Computed values

| Crystal | Space group | System | Theory | Remark | Result |
|---|---|---|---|---|---|
| Zr4Co7Ge6 | Im-3m | neutral Ge-on-Co antisite (6-fold site), 34-atom cell | hybrid DFT (HSE06) | - | density of states within about 0.4 eV of the Fermi level 0.512 states/eV per atom |
| trigonal Hf$_6$PtGe$_2$ | P31m | substitutional Au impurity at the Pt site, 1 in 6 | mBEEF | doubtful: it includes the strain energy of another functional's geometry | substitution energy 1.32 eV |
| trigonal CsKZn$_2$As$_2$ | P-3m1 | neutral Cu at an interstitial site, 24-atom cell, from the pure elements | PET-OMAD-S+D3(BJ) (machine-learned potential) | - | defect formation energy 1.64 eV |
| TiGeN2O | Cc | (010) surface, 6.0 Å film | HISS | - | electron affinity 2.84 eV |